{"formula": "ZnCN2", "sg": "R-3m", "case": "(11-26) facet", "xc": "DFT-r2SCAN", "surface energy σ [J m-2]": 0.62}
{"formula": "Ta-Al compound Ta3Al", "sg": "Pm-3n", "case": "(2 1 0) facet", "xc": "DFT-r2SCAN", "surface energy σ [J m-2]": 2.40}
{"formula": "Hf-Ti-Al compound HfTiAl", "sg": "P63/mmc", "case": "(11-24) facet", "xc": "DFT-r2SCAN", "surface energy σ [J m-2]": 2.10}
{"formula": "W8Cu3Bi4KO32", "sg": "P-1", "case": "(1 0 0) facet", "xc": "DFT-r2SCAN", "surface energy σ [J m-2]": 0.34}
{"formula": "zinc titanium oxide (Zn2Ti3O8)", "sg": "P63mc", "case": "(10-10) facet", "xc": "DFT-r2SCAN", "surface energy σ [J m-2]": 1.16}
{"formula": "neodymium bismuth oxide (Nd3BiO6)", "sg": "R-3", "case": "(11-20) facet", "xc": "DFT-r2SCAN", "surface energy σ [J m-2]": 0.89}
{"formula": "niobium silver boride (Nb15AgB16)", "sg": "Cmm2", "case": "(2 4 1) facet", "xc": "DFT-r2SCAN", "surface energy σ [J m-2]": 2.91}
{"formula": "LaOS", "sg": "Cmce", "case": "(1 1 1) facet", "xc": "r2SCAN+rVV10", "surface energy σ [J m-2]": 0.99}
{"formula": "Ta4Ir", "sg": "I4/m", "case": "(121) surface", "xc": "DFT-r2SCAN", "surface energy σ [J m-2]": 2.68}
{"formula": "uzonite (As4S5)", "case": "(1 0 0) facet", "xc": "r2SCAN+rVV10", "surface energy σ [J m-2]": 0.16}
{"formula": "CrZr15O32", "sg": "P1", "case": "(02-1) surface", "xc": "DFT-r2SCAN", "surface energy σ [J m-2]": 1.34}
{"formula": "L12 Ni3Ge", "case": "(2 2 1) facet, spin polarization neglected", "xc": "DFT-PBEsol", "surface energy σ [J m-2]": 2.21}